DFT results

Within RPBE//rev-vdW-DF2, CCO adsorbed on Rh(211) precovered with 5.6 O per nm² (1.07 nm² cell) (remark: the same calculation in rev-vdW-DF2 missed its lab check on clean surfaces; the search may have missed a lower arrangement of the layer) is found to have an E_form (ref. CH4(g), H2O(g), H2(g)) of 3.70 eV and an adsorption energy penalty vs. the clean surface (positive = weaker binding) of 0.40 eV.
An O atom (bonded to 3 Ga; to 2 Ga and 1 Zn without the defect; 3.89 Å from the defect) at interstitial H (charge +1; as a hydroxyl; nearest metals Zn at 2.4 Å, Zn at 2.4 Å, Ga at 2.7 Å, In at 2.9 Å and Zn at 3.4 Å) in low-density amorphous InGaZnO4 (4.75 g/cm³) was studied in DFT-r2SCAN (remark: not checked against measurements; a learned potential made the glass; without the cell's charged background, about 0.2 eV higher per unit of positive charge; with the core hole its sign may differ), where its initial-state O 1s binding energy relative to the average for oxygen in the defect-free film equals 0.14 eV and its initial-state O 1s core-level binding energy shift relative to the same atom in the defect-free structure equals 0.28 eV.
the loss of one H atom from adsorbed COH to the Co(0001) surface, leaving CO* and H* was studied in optB88-vdW//rev-vdW-DF2 (remark: not checked against measurements), where its Δ_rE for separately adsorbed species equals -0.90 eV.
Within rev-vdW-DF2, 4 In atoms clustered on an α-cristobalite SiO2(101) surface having 4.9 single surface hydroxyls (one OH per Si) per nm² (lowest-energy structure found, unreacted with the surface) (remark: the same calculation in r2SCAN+rVV10 missed its lab check; a larger cell may hold a lower, longer shape; the flat form isn't level) is found to have a per-atom dissociation energy of the supported cluster into isolated adatoms of 0.81 eV, an average binding energy per atom of the supported cluster, free-atom reference (positive = bound) of 1.42 eV and a binding energy relative to separate adsorbed clusters of 2 and 2 atoms (positive if bound) of 1.77 eV.
A C atom (in CH3; bonded to 3 H, and to Ir of the surface) of the adsorbed product of the step InMe3 → InMe2* + Me* on bare Ir(111) (coverage 0.98 per nm²) was studied in PBEsol ΔSCF on r2SCAN+rVV10 geometries (remark: not checked against measurements; the product may have lower forms), where its work-function-corrected C 1s BE shift (adsorbate-free surface Φ added) relative to C coordinated to 3 H and one In in trimethylindium (TMI) vapor equals -0.92 eV.
Within r2SCAN+rVV10, H-adsorbed TiN(100) (θ = 8.4 H/nm², initially adsorbate-free surface) (surface unit cell of 0.71 nm²) (remark: a rebuilt layer, which a real surface needn't reach) is found to have an electronic work function of 3.37 eV and a ΔWF vs. unmodified surface of 0.56 eV.
Within PBEsol + Landauer transport, P at the Σ5 (310)[001] symmetric tilt grain boundary in fcc Cu (substituting for Cu, 1.24 solute atoms per nm²) (remark: the same calculation in r2SCAN missed its lab check on pure metals' clean boundaries; may not be converged) is found to have an excess specific resistance relative to the clean boundary of 0.091 fΩ m², a RA product of 0.242 fΩ m², a R̄ of 21.8 % and an area-normalized Landauer conductance of 0.8986 ×10¹⁵ S/m².
Within DFT-HSE06, Fe in an interstitial position in β-silicon nitride (P6_3/m, no. 176) (charge 0, spin 1, about S6 symmetry, nucleus: N with 3 Si at 1.73 Å, 3.3 Å from the atom with the most spin, mean of 6 alike) is found to have a p contribution to the site's PAW-sphere spin magnetisation of -0.002 electrons.
NH2 on NH-precovered Ru(0001) (5.9 NH/nm²) (1.02 nm² surface supercell) was studied in RPBE//rev-vdW-DF2 (remark: the same calculation in rev-vdW-DF2 missed its lab check on clean surfaces; the layer rearranges into a lower form than its reference), where its E_f (vs. NH3(g), H2(g)) equals 0.03 eV and its adsorption energy penalty vs. the clean surface (positive = weaker binding) equals 0.21 eV.
hydroxylated bixbyite Y2O3(111), with 3.1 bridging OH per nm², after adsorbing 2.1 HF per nm² (1.94 nm² cell) was studied in r2SCAN+rVV10 (remark: from a provisional projection), where its mean ICOHP per F–Y bond for added F coordinated to 4 Y and lying more than 0.6 Å below at least one of them equals -2.27 eV and its bond order (ICOBI) averaged over the bonds from added F to its Y neighbours (4 bonded, one or more over 0.6 Å higher than the F) equals 0.22.
Within PBE0-D3(BJ)//ωB97X-D3(BJ), gaseous RuH(PF3)2 (name: hydridobis(trifluorophosphine)ruthenium) (remark: not checked against measurements) is found to have a vertical ionisation energy (VIE) of 7.76 eV, an adiabatic IE of 7.13 eV, a VEA of 1.39 eV, an EA (adiabatic) of 2.14 eV and a vertical detachment energy of the anion of 2.85 eV.
the gas-phase dissociative ionization e⁻ + InFI → InI⁺ + F + 2 e⁻ was studied in PBE0-D3(BJ)//ωB97X-D3(BJ) (remark: not checked against measurements), where its thermodynamic energy threshold E_thr at 0 K equals 11.55 eV.
Al on Ru's site in amorphous Ru50Ta50 (mean over sites) was studied in RPBE on r2SCAN geometries (remark: not checked against measurements; a learned potential made the glass; only 1 site gave a value; sites were chosen for an easy hop of the host's atom), where its energy gained on bringing a Ru vacancy from far away to a neighbouring site equals -0.05 eV and its energy barrier for hopping into an adjacent Ru vacancy equals 0.82 eV.
Within HSE06 on r2SCAN geometries, a Zn atom (bonded to 4 O at 1.91 to 2.12 Å) in amorphous In-Ga-Zn-O (In:Ga:Zn = 1:3:6) (melt-quench model no. 1, without defects) (remark: such values missed their lab check; a learned potential made the glass) is found to have a ⁶⁷Zn NMR quadrupolar coupling parameter C_Q of 22.4 MHz.
the gas-phase reaction Zr(OEt)4 + NH3 → Zr(NH2)(OEt)3 + EtOH was studied in transition-state theory on ωB97M(2)//PBE0-D3(BJ) (remark: not checked against measurements; the saddle lies below the separated products; the barrier from the reactants' complex may be much higher), where its common logarithm of the pseudo-unimolecular rate constant in s⁻¹ at 200 °C with the co-reactant at 100 Pa equals -2.6, its common logarithm of the pseudo-unimolecular rate constant in s⁻¹ at 300 °C with the co-reactant at 100 Pa equals -1.8 and its common logarithm of the pseudo-unimolecular rate constant in s⁻¹ at 400 °C with the co-reactant at 100 Pa equals -1.1.
H2S/m-HfO2(-111), hydroxylated (terminal OH: 2.3 nm⁻², bridging OH: 2.3 nm⁻², H2O: 2.3 nm⁻²) (molecular adsorbate, areal density 0.76 nm⁻²) was studied in r2SCAN+rVV10 (remark: at best metastable, as a reacted form is lower in r2SCAN+rVV10), where its min. d(S–Hf), adsorbate S to surface Hf equals 2.88 Å, its shortest S-H···O hydrogen bond length, from adsorbate H to acceptor O equals 2.18 Å and its largest S-H bond length change upon adsorption equals 0.007 Å.